Calculations on an O atom (bonded to 2 In and 1 Zn; to 2 In, 1 Ga and 1 Zn without the defect; 3.52 Å from the defect) at interstitial H (charge +1; as a hydroxyl; nearest metals In at 2.6 Å, In at 2.7 Å, Ga at 2.7 Å, In at 2.8 Å and In at 3.0 Å) in amorphous InGaZnO_x (In/Ga/Zn molar ratio 2/1/2) with LAK on r2SCAN geometries (remark: such values missed their lab check; a learned potential made the glass) yield a ¹⁷O NMR quadrupolar coupling parameter C_Q of 3.43 MHz. With r2SCAN on HSE06 geometries, we obtain for a native C interstitial paired with Al at a substitutional site (C_i–Al_C) in diamond (carbon) (charge -2, spin 1/2, about Cs symmetry, nucleus: C with 4 C at 1.39 to 1.55 Å, 1.39 Å from the atom with the most spin) (remark: in a test radical the isotropic part was over 25% off the all-electron value) a ¹³C isotropic hyperfine parameter a_iso of -23.0 MHz and a b(¹³C) (where A∥ = a + 2b) of -1.56 MHz. With HSE06, we obtain for the C vacancy paired with Ge incorporated on the Si sublattice (VC–GeSi) in 4H-silicon carbide (hk pair with h on the Si sublattice and k on the C sublattice, net magnetic moment 1 μB when the charge is -1 and 0 μB when it is -2) (remark: such barriers missed their lab check, and real ones can be far lower) a classical e⁻ capture barrier (CCD curve crossing, q_initial = -1) of 0.04 eV, a nonradiative electron capture barrier in the Marcus approximation, charge state -1 before capture of 0.03 eV and an activation barrier for capture of a hole at charge -2, Marcus model of 1.69 eV. Calculations on La incorporated on the Hf sublattice paired with Al incorporated on the Zr sublattice (LaHf–AlZr) in ordered Hf0.5Zr0.5O2 in Pc, #7 (polar orthorhombic phase, Hf and Zr in alternate (001) planes, charge -1, spin 1/2, about C1 symmetry, nucleus: La with 8 O at 2.32 to 2.77 Å, part of the defect, 2.49 Å from the atom with the most spin) with HSE06 (remark: this charge is never the stable one) yield an atomic spin population (Voronoi partitioning) of 0.012 electrons, a s-projected spin magnetization within the atom's PAW sphere of 0.001 electrons, a local p-channel spin population (PAW-sphere projection) of 0.007 electrons, a d-orbital spin population in the atom's PAW sphere of 0.002 electrons and an atomic f spin population ρf (PAW sphere) of 0.002 electrons.